formula & space group & functional & result \\
\hline
PtRu$_2$Hf$_3$ & P4/mmm & DFT-HSE06 & density of states within about 0.2 eV of the Fermi energy 0.469 states/eV per atom \\
Al$_2$Ga$_2$N$_3$Sb & Cmm2 & revTPSS & density of states within about 0.2 eV of the Fermi energy 0.310 states/eV per atom \\
ZrZn2Sb & I-4m2 & DFT-PBEsol & theoretical band gap E$_g$ 0.00 eV \\
Tl$_2$SbBi & I$\bar{4}$2d & DFT-PBEsol & E$_f$ 0.20 eV atom⁻¹ \\